[r2SCAN meta-GGA] Ta₅Ge₃B(0001) surface (space group P6₃/mcm, hexagonal): surface formation energy = 2.16 J/m^2
[r2SCAN meta-GGA] Li₂BaSnS₄(101) surface (space group I-42m, tetragonal): surface formation energy = 0.55 J/m^2
[DFT (PBEsol)] Y2Sc3Rh2 (space group C2/m), (20-1) surface: surface formation energy = 1.20 J/m^2
[r2SCAN meta-GGA] ThAl2 (space group P6/mmm), (10-11) surface: surface formation energy = 1.34 J/m^2
[r2SCAN meta-GGA] SnGe3O8 (space group Immm), (010) surface: surface formation energy = 1.13 J/m^2
[r2SCAN+rVV10] NbIrTe₄(11-1) surface (space group P2/m, monoclinic) (remark: perhaps lowered by a distortion): surface formation energy = 0.17 J/m^2
[r2SCAN meta-GGA] SrCaP2 (space group P-62m), (10-10) surface: surface formation energy = 1.01 J/m^2
[r2SCAN meta-GGA] LuAg16Ga7B8Se32 (space group I-4), (101) surface: surface formation energy = 0.39 J/m^2
[r2SCAN+rVV10] CNSOF5 (space group Pnma), (012) surface: surface formation energy = 0.11 J/m^2
[r2SCAN meta-GGA] K₂ZnTiO₄(012) surface (space group Pca2₁, orthorhombic): surface formation energy = 0.61 J/m^2
[r2SCAN meta-GGA] NaCl-type RbI(110) surface: surface formation energy = 0.15 J/m^2
[r2SCAN meta-GGA] MoCoB₂(112) surface (space group Pnma, orthorhombic), no spin: surface formation energy = 2.87 J/m^2